a-InGaZnO4 cooled at a rate of 3 × 10¹² K/s, O atom (bonded to 2 In and 1 Zn; 3.72 Å from the defect) at an O vacancy holding one H (charge +1; as H on metal; the missing O was bonded to 2 In and 1 Ga; nearest metals Ga at 1.9 Å, In at 2.0 Å, In at 2.4 Å, Ga at 3.3 Å and Zn at 3.4 Å) / HSE06 on r2SCAN geometries (remark: such values missed their lab check; a learned potential made the glass) / ¹⁷O quadrupole coupling constant (C_Q): 4.85 MHz
amorphous In2O3, In atom (neighbours O at 2.11, 2.13, 2.16, 2.17 and 2.30 Å; H at 1.89 Å; nearest metal In at 3.16 Å; 1.89 Å from the defect) at interstitial H (charge -1; as H on metal; nearest metals In at 1.9 Å, In at 2.0 Å, In at 2.9 Å, In at 3.1 Å and In at 3.1 Å) / r2SCAN ΔSCF (remark: not checked against measurements; a learned potential made the glass; usually not the lowest form at this charge; without the cell's charged background, about 0.2 eV higher per unit of positive charge) / In 3d core-level shift (CLS) from the mean In binding energy in the pristine film: -0.30 eV
gaseous W(N2)⁻, quartet, anion of: (dinitrogen)tungsten / ωB97M-V//ωB97X-D3(BJ) (remark: a ground state's spin is unsure; spin-contaminated) / relative electronic energy of the sextet (quartet = 0): 0.07 eV
Si (Fd-3m), interstitial La at the Lomer edge dislocation, Burgers vector 1/2⟨110⟩, line along ⟨110⟩, glide plane (001), core structure: 5/7 ring, one defect per 15.4 Å of line / r2SCAN meta-GGA (remark: this method missed its lab check; the clean core has a lower form, which was corrected for; the crystal between the cell's cores is strongly sheared) / binding energy to the dislocation (positive = attractive) at a Fermi level 0.21 eV above the VBM: 3.97 eV / binding energy to the dislocation (positive = attractive) at a Fermi level 0.54 eV above the VBM: 3.99 eV